Simulation summary

Ti substituting for Hf adjacent to an O vacancy in ferroelectric orthorhombic HfO<sub>2</sub> (charge -2, spin 1, on the O site with 4 Hf at a mean 2.18 Å, about C1 symmetry, nucleus: O with 3 Hf at 2.03 to 2.13 Å, 3.18 Å from the atom with the most spin) was studied in HSE06 (remark: the electron may be partly the host's own), where its ¹⁷O A<sub>iso</sub> equals -3.86 MHz, its anisotropic ¹⁷O hyperfine coupling constant b (A∥ = a + 2b) equals -1.03 MHz, its oxygen-17 quadrupole coupling constant (QCC) equals 1.60 MHz, its EFG asymmetry parameter η equals 0.67, its net spin within the atom's Voronoi cell equals 0.022 electrons and its spin-up minus spin-down s occupation in the atom's PAW sphere equals 0.001 electrons.
N substituting for O adjacent to Y substituting for Zr in monoclinic ZrO<sub>2</sub> (P2<sub>1</sub>/c) (charge -1, spin 1/2, on the O site with 4 Zr at a mean 2.21 Å, about C1 symmetry, nucleus: O with 3 Zr at 2.14 to 2.21 Å and 1 Y at 2.25 Å, 2.75 Å from the atom with the most spin) was studied in HSE06 (remark: this charge is never the stable one), where its ¹⁷O A<sub>iso</sub> equals -6.63 MHz, its anisotropic ¹⁷O hyperfine coupling constant b (A∥ = a + 2b) equals -4.05 MHz, its oxygen-17 quadrupole coupling constant (QCC) equals 1.30 MHz, its EFG asymmetry parameter η equals 0.63, its net spin within the atom's Voronoi cell equals 0.022 electrons and its spin-up minus spin-down s occupation in the atom's PAW sphere equals 0.001 electrons.